Simulation summary

r2SCAN gives B(C) (next to 4 Si) in C3 Si2 W1 in #156 (sublattice concentration 1/12) a lattice constant a of 3.129 Å, a lattice constant c of 8.081 Å, a mean distance from the doped site to its 4 nearest neighbours of 1.926 Å and a change in volume per atom of 1.921 %.
r2SCAN gives Mn(Ni) (site 2 of 3) in Al2 Hf2 Ni3 Pd1 in #115 (sublattice concentration 1/12) a substitution energy of 1.0 eV.
PET-OMAD-S (machine-learned potential) predicts that neutral B(N) in B2 N1 Rh2 Sr1 in #139 (30-atom supercell, referenced to the pure elements) has a formation energy of 3.6 eV.
HSE06 gives Cs2Ga3 in I4/mmm a computed smallest direct gap of 0.578 eV.
HSE06 predicts that BaMg2S3 in Immm has a computed smallest direct gap of 3.321 eV and a hole mass (harmonic mean over directions) of 0.503 m_e.
r2SCAN predicts that neutral Si(Hg) in Hg1 Se4 Si1 Tl2 in #121 (32-site supercell) has a mean outward shift of the defect site's first shell of neighbours of -0.429 Å and a largest shift of a host atom of 0.671 Å.
r²SCAN+SOC predicts that a (1 0 0)-oriented Ga2 La1 Pd1 Pt1 surface in #129 (8.6 Å slab) (remark: doubtful: it includes the strain energy of another functional's geometry) has a surface energy of 1.2 J/m2.
PBEsol predicts that Te substituting for P (site 2 of 4) in Ga3Al4P4As3 in R3m (1 in 12) has a substitution energy of 1.2 eV.
LDA gives neutral Irᵢ in Cu3 Ga4 Ir1 Sr2 in #115 (30-atom supercell, referenced to the pure elements) (remark: doubtful: it includes the strain energy of another functional's geometry) a formation energy of 0.4 eV.
MACE-MPA-0 (machine-learned potential) gives Ba1 Sb2 Sn1 Zn1 in #36 a formation energy of -0.4 eV/atom.
PBEsol gives a neutral Mn vacancy in Ba2UMnO6 in Fm-3m (40-atom cell) a net spin moment of the cell of 13 μB and a largest spin moment on one atom of 3.079 μB.
MEAM (force field) predicts that Co1 Mn3 in #225 has a volume of 12 Å³/atom.
r2SCAN predicts that W(Bi) in eulytite (bismuth orthosilicate) (sublattice concentration 1/8) (remark: doubtful: the result may have an error that comes from the set-up or the analysis) has a largest spin moment on one atom of 1.573 μB.
rVV10 predicts that a sheet of ZrSn2Se6 in R-3 (2 layers) (remark: doubtful: the cells may differ in a second way, such as a distortion that only some of them made, so their differences needn't come from the stated change) has an ionization potential of 6.1 eV.
vdW-DF-cx gives Co1 Ir2 Mo1 in #139 a computed band gap of 0.0 eV.
HSE06 gives Mn1 Ni1 S4 in #12 a computed band gap of 0.0 eV.
LDA predicts that S7 Sb1 Ta4 in #164 (two widely spaced dopants) (remark: doubtful: it includes the strain energy of another functional's geometry) has an interaction energy of the pair (negative for attraction) of 0.233 eV.
r2SCAN gives Mo4 Nb5 in #139 a density of states within about 0.2 eV of the Fermi level of 0.639 states/eV per atom.
r2SCAN predicts that MgPd3P in P21/m has a shortest distance between two atoms of 2.255 Å.
HSE06 gives Ba2 Hg1 O3 in #15 a mean distance from Hg to its 4 nearest neighbours of 2.251 Å.
PBEsol gives a (1 0 0)-oriented Au1 Ca1 Ga1 surface in #44 (4.5 Å slab) a work function of 3.5 eV.
vdW-DF2 predicts that a (0 0 1)-oriented Mg2 Pd1 Sn2 surface in #141 (14.7 Å slab) has a work function of 3.7 eV.
HSE06 gives a (11-20)-oriented Br6 Cs1 Sb1 Sn1 surface in #149 (11.2 Å slab) an ionization potential of 6.8 eV.
PET-MAD-S 1.6 (machine-learned potential) predicts that Au1 Br2 Cl2 Na5 in #12 has a bulk modulus of 23 GPa.
r²SCAN+SOC gives neutral Va(Ir) in Ag2 Ir1 Zn5 in #12 (32-site supercell) a density of states within about 0.4 eV of the Fermi level of 0.280 states/eV per atom.
OFR2 predicts that H8 K1 N3 in #20 has a computed widest gap near the Fermi level of 2.522 eV and a computed gap between filled and empty levels of 2.522 eV.
HSE12s gives neutral Krᵢ in ordered Zr₂Ge₀.₅Si₀.₅ in #124 (24-site supercell) a density of states within about 0.4 eV of the Fermi level of 0.395 states/eV per atom.
r2SCAN predicts that V3FePt12 in P4/mmm has an elastic constant C13 of 198.9 GPa, an elastic constant C33 of 356.9 GPa, an elastic constant C44 of 134.5 GPa, a largest spin moment on one atom of 3.634 μB and a Poisson's ratio (Hill average) of 0.310.
PET-OMat-S (machine-learned potential) gives Cr1 Fe1 V1 in #129 a volume of 12 Å³/atom.
HISS predicts that neutral Cuᵢ in Ag1 Al5 Co2 Cu2 in #8 (30-site supercell) (remark: doubtful: the average over energy may be far from the value at the Fermi level itself, and can even change the other way) has a density of states within about 0.4 eV of the Fermi level of 0.210 states/eV per atom.
WC gives Cu(Zn) in chalcopyrite-type zinc tin diphosphide (sublattice concentration 1/8) a computed widest gap near the Fermi level of 0.649 eV and a computed gap between filled and empty levels of 0.000 eV. In the lab, undoped ZnSnP2 (chalcopyrite, I-42d) shows a band gap of 1.45 eV.
MGGAC gives a (11-20)-oriented Co3 Ni1 Pd1 surface in #160 (8.9 Å slab) a work function of 4.5 eV.